DFT results

Formula & Symmetry & Functional & Density of states within about 0.2 eV of the Fermi energy [states/eV per atom] & Spin polarisation near the Fermi level [%] & Largest local spin magnetic moment μ_spin [Bohr magnetons] \\
\hline
Ti₃VCo₄ & P4/mmm & r2SCAN & 0.573 & 65.16 & 1.386 \\